r²SCAN+U+rVV10 gives gillardite (Cl₂Cu₃H₆NiO₆) a largest atomic moment of 1.71 μB, a magnetisation of 0.00 T and a lead of parallel spins over the best other order of -12 meV per magnetic atom.
r²SCAN+U predicts that BaSrNiWO6 (space group F-43m) has a calculated band gap of 3.65 eV.
DFT-r2SCAN predicts that AlSiP3 (space group Pnma) has an electronic permittivity by r2SCAN of 11.96.
DFT-r2SCAN gives Al₄Fe₅Ga (space group No. 123) a volume of 12.8 Å³/atom.